With PET-MAD-S 1.6 (machine-learned potential), we obtain for CaAgAs (P-62m) (-0.8% biaxial strain in the (0001) plane) a lowest zone-centre optic mode frequency (negative when imaginary) of 76.29 cm-1.

Calculations on 1T-TaS2 (P-3m1) with LDA yield a lowest zone-centre optic mode frequency (negative when imaginary) of 232.2 cm-1.

With LDA, we obtain for GeSi3 (P2/m) a lowest zone-centre optic mode frequency (negative when imaginary) of 76.86 cm-1.

Calculations on Ga2AlAs3 (Imm2) (+2% biaxial strain in the (001) plane, other dimensions held) with PBEsol yield a lowest zone-centre optic mode frequency (negative when imaginary) of 76.37 cm-1.

Calculations on Ba2NbZrO6 (P4/mmm) with SevenNet-0 (machine-learned potential) yield a lowest zone-centre optic mode frequency (negative when imaginary) of 72.66 cm-1.

With PET-OMat-S (machine-learned potential), we obtain for La4C2N5 (C2/m) a lowest zone-centre optic mode frequency (negative when imaginary) of 88.13 cm-1.

Calculations on Ba3ZrSn2O9 (P4/mmm) with r2SCAN yield a lowest zone-centre optic mode frequency (negative when imaginary) of 79.71 cm-1.

With PET-OMat-S (machine-learned potential), we obtain for NiAs-type MnSe (P63/mmc) (+2% biaxial strain in the (0001) plane, other dimensions held) a lowest zone-centre optic mode frequency (negative when imaginary) of 118.3 cm-1.